Simulation summary

## surface reaction SiHF2_ads → SiF2_ads + H_ads on single-crystal Mo(110)
harmonic transition-state theory on rev-vdW-DF2 results
remark: this method missed its lab check on barriers
log10 of the rate constant of the forward reaction in s⁻¹ at 200 °C: 12.9
log10 of the rate constant of the forward reaction in s⁻¹ at 300 °C: 13.0
log10 of the rate constant of the forward reaction in s⁻¹ at 400 °C: 13.0
log₁₀(k_−1/s⁻¹), reverse step, per site with θ = 1 for each reacting adsorbate, T = 300 °C: 11.5

## the reaction RuCp(CO)2* → Ru(CO)2* + (Cp)* on Ru(10-15)
harmonic transition-state theory on optB88-vdW//rev-vdW-DF2 results
remark: the same calculation in rev-vdW-DF2 missed its lab check on barriers
log10 of the rate constant of the forward reaction in s⁻¹ at 200 °C: 9.3
log10 of the rate constant of the forward reaction in s⁻¹ at 300 °C: 9.9
log10 of the rate constant of the forward reaction in s⁻¹ at 400 °C: 10.3
log₁₀(k_−1/s⁻¹), reverse step, per site with θ = 1 for each reacting adsorbate, T = 300 °C: 7.9